AuTi5N4 (No. 166), 197Au nuclear gamma resonance (NGR) spectrum
functional: r2SCAN
quadrupole splitting ΔE_Q of Au: -2.69 mm/s
main component V_zz of the EFG tensor at Au: -25.3 ×10²¹ V/m²
η of the EFG at Au: 0.00

Y3Mg3IrPtCu (P-6), 193Ir Mössbauer spectrum
functional: r2SCAN
quadrupole splitting ΔE_Q of Ir: 3.22 mm/s
main component V_zz of the EFG tensor at Ir: 20.9 ×10²¹ V/m²
η of the EFG at Ir: 0.00

La4AuBr5 (C2/m), 197Au Mössbauer spectrum
functional: r²SCAN+rVV10
quadrupole splitting ΔE_Q of Au: -4.18 mm/s
main component V_zz of the EFG tensor at Au: -36.1 ×10²¹ V/m²
η of the EFG at Au: 0.76

Zr4FeAu (No. 124), 197Au nuclear gamma resonance (NGR) spectrum
functional: r2SCAN
quadrupole splitting ΔE_Q of Au: 0.27 mm/s
main component V_zz of the EFG tensor at Au: 2.51 ×10²¹ V/m²
η of the EFG at Au: 0.00

SrMgAu (P4/nmm), 197Au Mössbauer spectrum
functional: r2SCAN
quadrupole splitting ΔE_Q of Au: -0.54 mm/s
main component V_zz of the EFG tensor at Au: -5.06 ×10²¹ V/m²
η of the EFG at Au: 0.00

Pd3Au2Bi2 (C2/m), 197Au Mössbauer spectrum
functional: r2SCAN
quadrupole splitting ΔE_Q of Au: -1.21 mm/s
main component V_zz of the EFG tensor at Au: -10.6 ×10²¹ V/m²
η of the EFG at Au: 0.71

V3Au2 (No. 139), 197Au nuclear gamma resonance (NGR) spectrum
functional: r2SCAN
quadrupole splitting ΔE_Q of Au: -1.24 mm/s
main component V_zz of the EFG tensor at Au: -11.7 ×10²¹ V/m²
η of the EFG at Au: 0.01

Nb4AuC2O (No. 187), 197Au nuclear gamma resonance (NGR) spectrum
functional: r2SCAN
quadrupole splitting ΔE_Q of Au: -3.59 mm/s
main component V_zz of the EFG tensor at Au: -33.8 ×10²¹ V/m²
η of the EFG at Au: 0.00